Simulation summary

| crystal | case | functional | remark | Hf 4f7/2 CLS relative to the substrate component [eV] |
|---|---|---|---|---|
| hydroxyl-covered monoclinic HfO2(-111) with OH densities of 2.3 nm⁻² (terminal) and 2.3 nm⁻² (bridging) | surface Hf atom (bonded to 6 O, and to N of the adsorbate; 1.8 Å below the adsorbate-free surface's top heavy atom; one of 2 alike) beside the adsorbed product of the step O-Hf(C5H5)(NMe2)2* + O3 → O-Hf(C5H5)(NMe2)(NMeCH2-OOOH)* (earlier: HfCp(NMe2)3 binds at O-H and loses NMe2 as HNMe2), 0.76 nm⁻² coverage | HSE06 ΔSCF on r²SCAN+rVV10 geometries | its lab check passed, but had no case like this; the product may have lower forms; less sure for a transition metal in a compound | 0.03 |